Calculated properties

LAK on r2SCAN geometries predicts that an O atom (bonded to 2 In and 1 Ga; 3.16 Å from the defect) at an O vacancy holding one H (charge -1; as H on metal; the missing O was bonded to 3 In and 1 Zn; nearest metals In at 1.9 Å, Zn at 2.2 Å, In at 2.3 Å, In at 2.5 Å and Ga at 3.2 Å) in amorphous indium gallium zinc oxide with an atomic ratio of In:Ga:Zn = 4:1:1 (remark: such values missed their lab check; a learned potential made the glass; it may ionize in a larger cell; metals trap two of the electrons, and in HSE06 such forms are almost never as stable as charge +1) has a nuclear quadrupole coupling constant C_Q of ¹⁷O of 3.83 MHz.

LAK on r2SCAN geometries gives an O atom (bonded to 1 In and 3 Zn at 1.95 to 2.22 Å) in amorphous indium gallium zinc oxide with an atomic ratio of In:Ga:Zn = 2:1:2 (pristine structure from quench run 5) (remark: such values missed their lab check; a learned potential made the glass) a nuclear quadrupole coupling constant C_Q of ¹⁷O of -1.34 MHz.

LAK on r2SCAN geometries gives an O atom (bonded to 4 In; 3.99 Å from the defect) (the higher in coupling of 2 such) at interstitial H (charge -1; as a hydroxyl; nearest metals In at 2.4 Å, In at 2.5 Å, In at 2.7 Å, In at 2.9 Å and In at 2.9 Å) in amorphous In$_{2}$O$_{3}$ (a-In$_{2}$O$_{3}$) (remark: such values missed their lab check; a learned potential made the glass; it may ionize in a larger cell; metals trap two of the electrons, and in HSE06 such forms are almost never as stable as charge +1; includes a lasting rearrangement of the glass) a nuclear quadrupole coupling constant C_Q of ¹⁷O of 3.27 MHz.

LAK on r2SCAN geometries gives an O atom (bonded to 1 Ga and 3 Zn at 1.85 to 2.38 Å) in amorphous Ga-Zn mixed oxide with a molar Ga-to-Zn ratio of 1:1 (pristine structure from quench run 8) (remark: such values missed their lab check; a learned potential made the glass; the sign means little, as η is near 1) a nuclear quadrupole coupling constant C_Q of ¹⁷O of 2.22 MHz.

HSE06 on r2SCAN geometries predicts that an O atom (of a hydroxyl; neighbours Ga at 1.87 Å (which has 4 O), Ga at 2.20 Å (5 O), Ga at 2.31 Å (5 O); H at 1.008 Å; 1.01 Å from the defect) at interstitial H (charge +1; as a hydroxyl; nearest metals Ga at 2.2 Å, Ga at 2.4 Å, Ga at 2.7 Å, Ga at 2.7 Å and Ga at 2.8 Å) in amorphous In-Ga oxide (In:Ga = 1:2) (remark: such values missed their lab check; a learned potential made the glass; includes a lasting rearrangement of the glass; the sign means little, as η is near 1) has a nuclear quadrupole coupling constant C_Q of ¹⁷O of 4.54 MHz and a η (EFG) of 0.78.

r2SCAN predicts that an O atom (bonded to 1 In and 2 Ga; 3.48 Å from the defect) at an O vacancy (charge +2; the missing O was bonded to 3 Ga; nearest metals Ga at 1.7 Å, Ga at 2.1 Å, Ga at 2.2 Å, Ga at 2.5 Å and Ga at 3.3 Å) in amorphous In-Ga mixed oxide with a molar In-to-Ga ratio of 1:5 (remark: such values missed their lab check; a learned potential made the glass) has a nuclear quadrupole coupling constant C_Q of ¹⁷O of 5.34 MHz and a η (EFG) of 0.12.

r2SCAN with semicore states gives an O atom (bonded to 1 Ga and 2 Zn at 1.80 to 2.00 Å) in amorphous indium gallium zinc oxide with an atomic ratio of In:Ga:Zn = 1:3:6 (pristine structure from quench run 6) (remark: such values missed their lab check; a learned potential made the glass) a nuclear quadrupole coupling constant C_Q of ¹⁷O of 4.20 MHz.

r2SCAN gives an O atom (bonded to 1 In and 2 Zn; 2.79 Å from the defect) at interstitial H (charge +1; as a hydroxyl; nearest metals Ga at 2.3 Å, Zn at 2.4 Å, Zn at 2.5 Å, Zn at 2.5 Å and Ga at 2.9 Å) in amorphous InGaZnO4 of low density (5.53 g/cm³) (remark: such values missed their lab check; a learned potential made the glass) a nuclear quadrupole coupling constant C_Q of ¹⁷O of 3.48 MHz and a η (EFG) of 0.27.